DFT results

crystal, case, method, remark, result
amorphous InGaZnO4 of low density (5.53 g/cm³), "In atom (bonded to 5 O at 2.05 to 2.38 Å), defect-free, quenched sample 3", HSE06 on r²SCAN geometries, "such values missed their lab check, which had only other elements; a learned potential made the glass", indium-115 quadrupolar coupling C_Q 159 MHz
"indium gallium oxide (amorphous, 1 In per 1 Ga)", "In atom (bonded to 6 O; to 5 O without the defect; 3.82 Å from the defect) at interstitial H (charge -1; as H on metal; nearest metals In at 1.9 Å, In at 2.0 Å, Ga at 2.6 Å, In at 2.9 Å and Ga at 3.4 Å)", r2SCAN meta-GGA, "such values missed their lab check, which had only other elements; a learned potential made the glass; usually not the lowest form at this charge; includes a lasting rearrangement of the glass", indium-115 quadrupolar coupling C_Q -293 MHz; electric-field-gradient (EFG) asymmetry η 0.49
"indium zinc oxide (amorphous, 5 In per 1 Zn)", "In atom (bonded to 5 O; 2.97 Å from the defect) at an O vacancy holding two H (charge 0; as two H on metals; the missing O was bonded to 4 In and 1 Zn; nearest metals Zn at 1.7 Å, In at 2.4 Å, In at 2.6 Å, In at 2.7 Å and In at 2.7 Å)", LAK on r²SCAN geometries, "such values missed their lab check, which had only other elements; a learned potential made the glass", indium-115 quadrupolar coupling C_Q -273 MHz
"amorphous multicomponent oxide with In, Ga and Zn cations in a mole ratio of 5:1:6", "In atom (bonded to 5 O at 2.08 to 2.26 Å), no defects, quench #4", r²SCAN with semicore states, "such values missed their lab check, which had only other elements; a learned potential made the glass; the sign means little, as η is near 1", indium-115 quadrupolar coupling C_Q 148 MHz
"amorphous multicomponent oxide with In, Ga and Zn cations in a mole ratio of 2:1:1", "In atom (with a share of the trapped electrons; neighbours O at 2.14, 2.19, 2.22, 2.29 and 2.53 Å; nearest metal Zn at 2.85 Å; 1.84 Å from the defect) at an O vacancy (charge 0; the missing O was bonded to 3 In and 1 Zn; nearest metals In at 1.8 Å, In at 2.0 Å, Zn at 2.1 Å, In at 2.6 Å and Ga at 3.3 Å)", r2SCAN meta-GGA, "such values missed their lab check, which had only other elements; a learned potential made the glass", indium-115 quadrupolar coupling C_Q -154 MHz; electric-field-gradient (EFG) asymmetry η 0.47
amorphous In-Ga-Zn oxide (In:Ga:Zn = 10:1:1), "In atom (bonded to 5 O; 3.89 Å from the defect) at interstitial H (charge +1; as a hydroxyl; nearest metals Ga at 2.4 Å, In at 2.6 Å, In at 2.9 Å, In at 3.1 Å and In at 3.3 Å)", r2SCAN meta-GGA, "such values missed their lab check, which had only other elements; a learned potential made the glass; includes a lasting rearrangement of the glass", indium-115 quadrupolar coupling C_Q -155 MHz; electric-field-gradient (EFG) asymmetry η 0.48
am-In2O3, "In atom (bonded to 6 O at 2.10 to 2.30 Å) (the lower in coupling of 2 such), no defects, quench #1", r2SCAN meta-GGA, "such values missed their lab check, which had only other elements; a learned potential made the glass", indium-115 quadrupolar coupling C_Q -213 MHz; electric-field-gradient (EFG) asymmetry η 0.60
"amorphous multicomponent oxide with In, Ga and Zn cations in a mole ratio of 3:1:1", "In atom (bonded to 6 O at 2.11 to 2.34 Å), no defects, quench #4", r²SCAN with semicore states, "such values missed their lab check, which had only other elements; a learned potential made the glass; the sign means little, as η is near 1", indium-115 quadrupolar coupling C_Q -191 MHz
amorphous In-Ga oxide (In:Ga = 1:2), "In atom (bonded to 5 O; 3.47 Å from the defect) at interstitial H (charge -1; as H on metal; nearest metals Ga at 1.5 Å, In at 3.0 Å, In at 3.0 Å, Ga at 3.1 Å and Ga at 3.2 Å)", LAK on r²SCAN geometries, "such values missed their lab check, which had only other elements; a learned potential made the glass; usually not the lowest form at this charge", indium-115 quadrupolar coupling C_Q -212 MHz
"indium zinc oxide (amorphous, 1 In per 1 Zn)", "In atom (bonded to 4 O and 1 H; to 4 O without the defect; 2.31 Å from the defect) at interstitial H (charge -1; as H on metal; nearest metals Zn at 1.6 Å, In at 2.1 Å, In at 2.3 Å, Zn at 2.6 Å and Zn at 3.1 Å)", LAK on r²SCAN geometries, "such values missed their lab check, which had only other elements; a learned potential made the glass; usually not the lowest form at this charge; includes a lasting rearrangement of the glass", indium-115 quadrupolar coupling C_Q 222 MHz
"amorphous multicomponent oxide with In, Ga and Zn cations in a mole ratio of 1:1:4", "In atom (bonded to 5 O at 2.12 to 2.46 Å), no defects, quench #1", HSE06 on r²SCAN geometries, "such values missed their lab check, which had only other elements; a learned potential made the glass", indium-115 quadrupolar coupling C_Q -210 MHz
amorphous In-Zn oxide (In:Zn = 1:2), "In atom (with a share of the trapped electrons; neighbours O at 2.12, 2.13, 2.25, 2.40 and 2.57 Å; nearest metal Zn at 2.68 Å; 3.93 Å from the defect) at interstitial H (charge -1; as a hydroxyl; nearest metals Zn at 2.4 Å, In at 2.4 Å, In at 2.8 Å, Zn at 3.0 Å and In at 3.0 Å)", LAK on r²SCAN geometries, "such values missed their lab check, which had only other elements; a learned potential made the glass; it may ionize in a larger cell; metals trap two of the electrons, and in HSE06 such forms are almost never as stable as charge +1; the sign means little, as η is near 1", indium-115 quadrupolar coupling C_Q -227 MHz; electric-field-gradient (EFG) asymmetry η 0.90
"amorphous multicomponent oxide with In, Ga and Zn cations in a mole ratio of 1:3:2", "In atom (bonded to 5 O; 2.65 Å from the defect) at an O vacancy (charge +2; the missing O was bonded to 1 In and 2 Ga; nearest metals Ga at 2.2 Å, In at 2.6 Å, Ga at 3.0 Å, Zn at 3.4 Å and In at 3.5 Å)", r2SCAN meta-GGA, "such values missed their lab check, which had only other elements; a learned potential made the glass; includes a lasting rearrangement of the glass", indium-115 quadrupolar coupling C_Q 437 MHz; electric-field-gradient (EFG) asymmetry η 0.11
"amorphous multicomponent oxide with In, Ga and Zn cations in a mole ratio of 3:2:1", "In atom (bonded to 5 O; to 6 O without the defect; 2.28 Å from the defect) at an O vacancy (charge 0; the missing O was bonded to 3 In and 1 Ga; nearest metals Ga at 1.4 Å, In at 1.8 Å, In at 2.3 Å, In at 2.9 Å and Ga at 3.7 Å)", LAK on r²SCAN geometries, "such values missed their lab check, which had only other elements; a learned potential made the glass; the structure isn't a minimum in HSE06", indium-115 quadrupolar coupling C_Q -211 MHz
"amorphous multicomponent oxide with In, Ga and Zn cations in a mole ratio of 3:1:2", "In atom (neighbours O at 2.05, 2.13, 2.19 and 2.26 Å; H at 1.82 Å; nearest metal In at 3.03 Å; 1.82 Å from the defect) at an O vacancy holding one H (charge +1; as H on metal; the missing O was bonded to 3 In and 1 Ga; nearest metals In at 2.0 Å, In at 2.2 Å, In at 2.3 Å, Ga at 2.8 Å and Zn at 3.2 Å)", r2SCAN meta-GGA, "such values missed their lab check, which had only other elements; a learned potential made the glass", indium-115 quadrupolar coupling C_Q -214 MHz; electric-field-gradient (EFG) asymmetry η 0.21
"amorphous multicomponent oxide with In, Ga and Zn cations in a mole ratio of 4:1:1", "In atom (bonded to 6 O; 3.54 Å from the defect) at interstitial H (charge -1; as H on metal; nearest metals In at 1.9 Å, Zn at 2.0 Å, In at 2.0 Å, Ga at 3.2 Å and In at 3.5 Å)", r2SCAN meta-GGA, "such values missed their lab check, which had only other elements; a learned potential made the glass; usually not the lowest form at this charge", indium-115 quadrupolar coupling C_Q 234 MHz; electric-field-gradient (EFG) asymmetry η 0.77